According to PBEsol + Landauer transport, an asymmetric 25° grain boundary in hexagonal close-packed ruthenium with boundary planes (-2 2 0 5)/(-1 1 0 1) (remark: the same calculation in r2SCAN missed its lab check) has an area-specific resistance of 0.645 fΩ m², a mean electron reflectance with the (-2 2 0 5) grain as the incident side of 53.5 %, a mean electron reflectance with the (-1 1 0 1) grain as the incident side of 50.3 % and a G/A (Landauer) of 0.8046 ×10¹⁵ S/m².

According to r2SCAN + Landauer transport, the bcc Mo(110)/melt-quenched MoO3/bcc Mo(110) junction with a MoO3 thickness of about 4 Å (lowest total energy among 3 small samples, stack order bottom → top, close-packed rows aligned parallel) (remark: this method missed its lab check on sharp joins of pure metals; a learned potential made the glass; the film has reacted with the leads) has an area-specific resistance of 4.04 fΩ m², a mean electron reflectivity of 82.4 % and a G/A (Landauer) of 0.2040 ×10¹⁵ S/m².

At the LAK + Landauer transport level, the asymmetric 61.9° grain boundary (1 -5 5)/(-7 -1 1) (Σ17) in CsCl-type RhAl (remark: the same calculation in r2SCAN missed its lab check on pure metals' clean boundaries; a form of nearly equal energy has another resistance) shows an area-specific resistance of 6.80 fΩ m², a mean electron reflectance with the (1 -5 5) grain as the incident side of 73.0 %, a mean electron reflectance with the (-7 -1 1) grain as the incident side of 75.5 % and a G/A (Landauer) of 0.1092 ×10¹⁵ S/m².

According to r2SCAN + Landauer transport, the bcc Mo(001) / Al-terminated θ-CuAl2(001) junction (listed from the bottom up, matched at 4:1 surface cells, strained by up to 2.5%, each crystal's close-packed rows turned from the last one's by 45°) (remark: this method missed its lab check on sharp joins of pure metals; an idealized interface; it has moments that may be an artifact) has an area-specific resistance of 4.50 fΩ m², a mean probability of electron backscattering into the lower Mo for incidence from that side of 85.6 %, a mean interface reflection probability for electrons from the upper CuAl2 of 82.4 % and a G/A (Landauer) of 0.1867 ×10¹⁵ S/m².

At the LAK + Landauer transport level, the TiSi(010)/O/TiSi(010) sandwich (FeB-type TiSi, 3.1 O atoms per nm²) (bottom layer named first, in-plane close-packed directions parallel) (remark: the same calculation in r2SCAN missed its lab check on sharp joins of pure metals; an idealized interface; a lower structure may exist) shows an area-specific resistance of 2.36 fΩ m², a mean electron reflectivity of 36.8 % and a G/A (Landauer) of 0.1559 ×10¹⁵ S/m².

According to PBEsol + spin-orbit coupling + Landauer transport, the Σ83 (992)[1-10] symmetric tilt grain boundary in bcc Ta (remark: the same calculation in r2SCAN missed its lab check; may depend on the cell's size) has an area-specific resistance of 0.604 fΩ m², a mean electron reflectivity of 51.4 % and a G/A (Landauer) of 0.8508 ×10¹⁵ S/m².

According to PBEsol + Landauer transport, the bcc Ta(110) / Si-terminated fluorite CoSi2(111) junction (stacking from bottom to top, 8:5 coincidence cell, strain ≤ 0.8%, close-packed rows rotated by 25° from one crystal to the next) (remark: the same calculation in r2SCAN missed its lab check on sharp joins of pure metals; an idealized interface) has an area-specific resistance of 1.35 fΩ m², a mean probability of electron backscattering into the lower Ta for incidence from that side of 74.3 %, a mean interface reflection probability for electrons from the upper CoSi2 of 46.4 % and a G/A (Landauer) of 0.4481 ×10¹⁵ S/m².

According to LAK + Landauer transport, the Σ43 (761)[-111] symmetric tilt grain boundary in fcc Al (remark: the same calculation in r2SCAN missed its lab check) has an area-specific resistance of 0.268 fΩ m², a mean electron reflectivity of 26.5 % and a G/A (Landauer) of 0.9870 ×10¹⁵ S/m².

At the LDA + Landauer transport level, the (33-61) twin interface in WC-type TaN (remark: the same calculation in r2SCAN missed its lab check on pure metals' clean boundaries; sensitive to the cell, as the crystal has few channels; its magnetic state is unsure) shows an area-specific resistance of 69.0 fΩ m², a mean electron reflectivity of 76.2 % and a G/A (Landauer) of 0.01105 ×10¹⁵ S/m².

According to PBEsol + Landauer transport, the Σ3 (33-2)//(-1 -1 14) asymmetric tilt boundary about [1-10] in body-centered cubic tungsten (remark: the same calculation in r2SCAN missed its lab check) has an area-specific resistance of 1.31 fΩ m², a mean electron reflectance with the (33-2) grain as the incident side of 54.4 %, a mean electron reflectance with the (-1 -1 14) grain as the incident side of 56.0 % and a G/A (Landauer) of 0.4227 ×10¹⁵ S/m².

At the PBEsol + spin-orbit coupling + Landauer transport level, the asymmetric 35.4° grain boundary (1 -4 1)/(-11 -4 5) (Σ27) in fluorite AuAl2 (remark: the same calculation in r2SCAN missed its lab check on pure metals' clean boundaries; may not be converged) shows an area-specific resistance of 1.27 fΩ m², a mean electron reflectance with the (1 -4 1) grain as the incident side of 45.4 %, a mean electron reflectance with the (-11 -4 5) grain as the incident side of 46.7 % and a G/A (Landauer) of 0.3630 ×10¹⁵ S/m².

According to PBEsol + Landauer transport, the Σ3 (22-1)//(001) asymmetric tilt boundary about [1-10] in body-centered cubic molybdenum (remark: the same calculation in r2SCAN missed its lab check) has an area-specific resistance of 0.933 fΩ m², a mean electron reflectance with the (22-1) grain as the incident side of 53.3 %, a mean electron reflectance with the (001) grain as the incident side of 54.6 % and a G/A (Landauer) of 0.5784 ×10¹⁵ S/m².

According to r2SCAN + Landauer transport, the NiSi(010)/B/NiSi(010) sandwich (MnP-type NiSi, 7 B atoms per nm²) (bottom layer named first, in-plane close-packed directions parallel) (remark: this method missed its lab check on sharp joins of pure metals; an idealized interface) has an area-specific resistance of 1.61 fΩ m², a mean electron reflectivity of 47.4 % and a G/A (Landauer) of 0.2934 ×10¹⁵ S/m².

According to PBEsol + Landauer transport, the fcc Cu Σ3 [1-10] ATGB with (11 11 -7)/(-1 -1 17) planes (remark: the same calculation in r2SCAN missed its lab check) has an area-specific resistance of 0.120 fΩ m², a mean electron reflectance with the (11 11 -7) grain as the incident side of 12.3 %, a mean electron reflectance with the (-1 -1 17) grain as the incident side of 11.4 % and a G/A (Landauer) of 0.9889 ×10¹⁵ S/m².

At the PBEsol + Landauer transport level, the Os2Al3-type Ru2Al3(110) / 3.2 O atoms per nm² / Os2Al3-type Ru2Al3(110) junction (listed from the bottom up, close-packed rows parallel) (remark: the same calculation in r2SCAN missed its lab check on sharp joins of pure metals; an idealized interface) shows an area-specific resistance of 1.03 fΩ m², a mean electron reflectivity of 34.9 % and a G/A (Landauer) of 0.3387 ×10¹⁵ S/m².

At the PBEsol + spin-orbit coupling + Landauer transport level, the metal-to-metal interface of fcc Ir(111) with an interfacial S dose of 6.9 × 10¹⁴ at/cm² (stack order from bottom to top, close-packed directions parallel, twin-related electrodes) (remark: the same calculation in r2SCAN missed its lab check on sharp joins of pure metals; an idealized interface) shows an area-specific resistance of 0.696 fΩ m², a mean electron reflectivity of 55.8 % and a G/A (Landauer) of 0.8010 ×10¹⁵ S/m².

At the LAK + Landauer transport level, the Σ5 (310)[001] symmetric tilt grain boundary in bcc Nb (remark: the same calculation in r2SCAN missed its lab check) shows an area-specific resistance of 0.557 fΩ m², a mean electron reflectivity of 51.4 % and a G/A (Landauer) of 0.9231 ×10¹⁵ S/m².

At the PBEsol + Landauer transport level, the bcc W(110) / C40 TaSi2(0001) junction (listed from the bottom up, matched at 11:4 surface cells, strained by up to 1.9%, each crystal's close-packed rows turned from the last one's by 11°) (remark: the same calculation in r2SCAN missed its lab check on sharp joins of pure metals; an idealized interface) shows an area-specific resistance of 2.83 fΩ m², a mean probability of electron backscattering into the lower W for incidence from that side of 76.3 %, a mean interface reflection probability for electrons from the upper TaSi2 of 41.0 % and a G/A (Landauer) of 0.2074 ×10¹⁵ S/m².

According to r2SCAN + Landauer transport, the interface joining the (001) face of fcc copper to the (10-10) face of hcp ruthenium (stacking from bottom to top, 11:6 coincidence cell, strain ≤ 1.8%, close-packed rows rotated by 18° from one crystal to the next) (remark: this method missed its lab check; an idealized interface) has an area-specific resistance of 0.895 fΩ m², a mean probability of electron backscattering into the lower Cu for incidence from that side of 46.9 %, an average probability that an electron coming from the upper Ru is reflected of 58.5 % and a G/A (Landauer) of 0.5890 ×10¹⁵ S/m².

At the PBEsol + Landauer transport level, the Σ65 (810)[001] symmetric tilt grain boundary in fcc Rh (remark: the same calculation in r2SCAN missed its lab check) shows an area-specific resistance of 0.237 fΩ m², a mean electron reflectivity of 35.8 % and a G/A (Landauer) of 1.514 ×10¹⁵ S/m².

At the PBEsol + Landauer transport level, the bcc V(110) / bcc Mo(110) junction (bottom layer first, strain at most 2.8%, close-packed rows parallel) (remark: the same calculation in r2SCAN missed its lab check; an idealized interface) shows an area-specific resistance of 0.538 fΩ m², a mean probability of electron backscattering into the lower V for incidence from that side of 58.6 %, an average probability that an electron coming from the upper Mo is reflected of 33.0 % and a G/A (Landauer) of 0.8502 ×10¹⁵ S/m².

At the PBEsol + Landauer transport level, the asymmetric 90° grain boundary (1 0 0)/(0 1 0) in δ-Ni2Si (remark: the same calculation in r2SCAN missed its lab check on pure metals' clean boundaries; a form of nearly equal energy has another resistance; may not be converged) shows an area-specific resistance of 2.28 fΩ m², a mean electron reflectance with the (1 0 0) grain as the incident side of 61.1 %, a mean electron reflectance with the (0 1 0) grain as the incident side of 59.6 % and a G/A (Landauer) of 0.2643 ×10¹⁵ S/m².

At the PBEsol + Landauer transport level, the N-terminated rock-salt TaN(111) / MnP-type NiSi(010) junction (listed from the bottom up, matched at 10:3 surface cells, strained by up to 1.7%, each crystal's close-packed rows turned from the last one's by 7°) (remark: the same calculation in r2SCAN missed its lab check on sharp joins of pure metals; an idealized interface; may not be converged) shows an area-specific resistance of 2.97 fΩ m², a mean electron reflection coefficient for incidence from the bottom TaN layer of 85.7 %, a mean interface reflection probability for electrons from the upper NiSi of 56.9 % and a G/A (Landauer) of 0.2404 ×10¹⁵ S/m².

According to LAK + Landauer transport, the (111)/(110) interphase boundary between fcc aluminum and CsCl-structure NiAl (stacking from bottom to top, 10:6 coincidence cell, strain ≤ 0.7%, close-packed rows rotated by 19° from one crystal to the next) (remark: the same calculation in r2SCAN missed its lab check on sharp joins of pure metals; an idealized interface) has an area-specific resistance of 0.636 fΩ m², a mean probability of electron backscattering into the lower Al for incidence from that side of 50.8 %, a mean interface reflection probability for electrons from the upper NiAl of 34.8 % and a G/A (Landauer) of 0.6730 ×10¹⁵ S/m².